DFT results

- Li2CuW2O8 [P-1]: PBE net magnetization 0.0 μB/atom
- Li2BeF4 [Pbam]: r²SCAN0 net magnetization 0.0 μB/atom
- ordered Ta0.5Nb0.5ON [P-1]: r²SCANh net magnetization 0.0 μB/atom
- Ag3Hf2F14 [C2/m]: PBE net magnetization 0.0 μB/atom
- Hf6Os8Be15 [Fm-3m]: r2SCAN net magnetization 0.0 μB/atom
- Mn2WO6 [P312]: r²SCAN+rVV10 net magnetization 0.2 μB/atom
- BaPtF6 [R-3]: HSEsol net magnetization 0.0 μB/atom
- BaNiSb [P63/mmc]: r²SCAN+rVV10 (remark: the magnetic order is undecided) net magnetization 0.1 μB/atom
- Ta7Ni6 [R-3m]: r2SCAN net magnetization 0.0 μB/atom
- ordered PtCd0.5Zn0.5 [P4/mmm]: r2SCAN net magnetization 0.0 μB/atom
- CaHfMoO6 [P21212]: r²SCAN+rVV10 net magnetization 0.0 μB/atom
- MoSn2 [P6222]: r2SCAN net magnetization 0.0 μB/atom
- O [P3121]: r²SCAN+D4 net magnetization 0.0 μB/atom
- NdTcB2O8 [P-1]: r²SCAN+rVV10 (remark: 4f moments left out) net magnetization 0.0 μB/atom
- KLiB2O3F2 [R32]: r2SCAN net magnetization 0.0 μB/atom
- V5Cr2C5 [C2/m]: r2SCAN net magnetization 0.0 μB/atom
- Cs2NaFeBr6 [Fm-3m]: r²SCAN+rVV10 net magnetization 0.0 μB/atom
- HfPtGa5 [P4/mmm]: r2SCAN net magnetization 0.0 μB/atom
- BeAl2S4 [I-42m]: PBE net magnetization 0.0 μB/atom
- CuInCr4Se8 [F-43m]: r2SCAN net magnetization 0.9 μB/atom
- TiFeP [Pnma]: PBE net magnetization 0.0 μB/atom
- BaAgP [I41md]: PBEsol net magnetization 0.0 μB/atom
- PrCoAl4 [Pmma]: PBE (remark: 4f moments left out) net magnetization 0.0 μB/atom
- ScVFeSi2 [C2/m]: r2SCAN net magnetization 0.0 μB/atom